Calculated properties

crystal & case & method & remark & result \\
\hline
polar orthorhombic ZrO2 with Sn substituting for 6.25% of the cations & (111) film at -2% biaxial strain, one quasi-random Zr30Sn2O64 cell & HSE06 on r²SCAN+rVV10 geometries & not checked against measurements & theoretical band gap (counting any defect levels) 5.39 eV \\
polar orthorhombic Hf0.5Zr0.5O2 (space group 29) with cation-site Ag at 6.25% and compensating O vacancies on 4.69% of the O sublattice & stress-free, one quasi-random Hf15Zr15Ag2O61 cell, lowest unconstrained path found for polarization reversal in 32 formula units & HSE06 on r²SCAN+rVV10 geometries & - & theoretical band gap (at the transition state) 4.10 eV \\
ZrO2 in space group Pca2₁ (No. 29) & (011) film at -1% biaxial strain, lowest unconstrained path found for polarization reversal in 32 formula units & HSE06 on r²SCAN+rVV10 geometries & - & theoretical band gap (at the transition state) 5.61 eV \\
Zn0.67Mg0.33O, layered hexagonal, buckling suppressed by constraint, Sn dopant on 4.17% and compensating V_cation on 4.17% of cation sites & stress-free, one quasi-random Zn28Mg16Sn2O48 cell & DFT (r2SCAN) & the same calculation in HSE06 missed its lab check & theoretical band gap (counting any defect levels) 1.85 eV \\
zinc blende GaN with Li on 4.17% of the cation sites and P on 4.17% of the cation sites & stress-free, one quasi-random Ga44Li2P2N48 cell & HSE06 on r²SCAN+rVV10 geometries & this method missed its lab check & theoretical band gap (counting any defect levels) 1.72 eV \\
polar orthorhombic (Pca21) ZrO2 with N on 3.12% of the anion sites and F on 3.12% of the anion sites & stress-free, Zr32O60N2F2 cell, uniform polarization reversal with oxygen crossing the cation planes, through Pbcm & HSE06 on r²SCAN+rVV10 geometries & - & theoretical band gap (at the transition state) 5.05 eV \\
Be-substituted wurtzite ZnO (25% cation-site substitution) & (0001) film at -1% biaxial strain, one quasi-random Zn36Be12O48 cell, lowest unconstrained path found for polarization reversal in 48 formula units & HSE06 on r²SCAN+rVV10 geometries & - & theoretical band gap (at the transition state) 3.41 eV \\
Mg and Hf co-doped wurtzite GaN (8.33% and 8.33% of cation sites, respectively) & (0001) film at 0% biaxial strain, one quasi-random Ga40Mg4Hf4N48 cell, uniform polarization reversal through the layered hexagonal structure & HSE06 on r²SCAN+rVV10 geometries & - & theoretical band gap (at the transition state) 2.85 eV \\
m-phase HfO2 (P21/c) containing scandium at 12.5% and tungsten at 6.25% of all cations & stress-free, one quasi-random Hf26Sc4W2O64 cell & DFT (r2SCAN) & not checked against measurements & theoretical band gap (counting any defect levels) 2.68 eV \\
cation-codoped polar orthorhombic HfO2 containing Al (6.25% of cation sites) and Mo (3.12% of cation sites) & stress-free, one quasi-random Hf29Al2MoO64 cell, lowest unconstrained path found for polarization reversal in 32 formula units & HSE06 on r²SCAN+rVV10 geometries & the saddle is unconfirmed & theoretical band gap (at the transition state) 3.54 eV \\
cation-codoped polar orthorhombic HfO2 containing Ca (6.25% of cation sites) and W (6.25% of cation sites) & stress-free, one quasi-random Hf28Ca2W2O64 cell, uniform polarization reversal with the polar and spacer layers swapping roles & HSE06 on r²SCAN+rVV10 geometries & another path to the same state is lower & theoretical band gap (at the transition state) 4.36 eV \\
cation-codoped polar orthorhombic ZrO2 containing Si (3.12% of cation sites) and Ce (3.12% of cation sites) & stress-free, one quasi-random Zr30SiCeO64 cell, uniform polarization reversal with the polar and spacer layers swapping roles & HSE06 on r²SCAN+rVV10 geometries & - & theoretical band gap (at the transition state) 4.05 eV \\
orthorhombic (oIII, Pca2_1) HfO2 with 3.12% of its oxygen sites left vacant without charge compensation & (001) film at +2% biaxial strain, Hf32O62 cell, uniform polarization reversal with oxygen crossing the cation planes, through Pbcm & HSE06 on r²SCAN+rVV10 geometries & - & theoretical band gap (at the transition state) 2.44 eV \\
cation-codoped polar orthorhombic ZrO2 containing Ba (3.12% of cation sites) and Nb (6.25% of cation sites) & stress-free, one quasi-random Zr29Nb2BaO64 cell & r²SCAN+rVV10 & not checked against measurements & theoretical band gap (counting any defect levels) 3.31 eV \\
antipolar o-HfO2 (Pbca) with 12.5% Tb cation substitution compensated by 3.12% vacancies on the O sublattice & stress-free, one quasi-random Hf28Tb4O62 cell & HSE06 on r²SCAN+rVV10 geometries & not checked against measurements; 4f levels left out & theoretical band gap (counting any defect levels) 5.42 eV \\
Ca and Sn co-doped wurtzite GaN (4.17% and 4.17% of cation sites, respectively) & stress-free, one quasi-random Ga44Ca2Sn2N48 cell & HSE06 on r²SCAN+rVV10 geometries & this method missed its lab check & theoretical band gap (counting any defect levels) 2.92 eV \\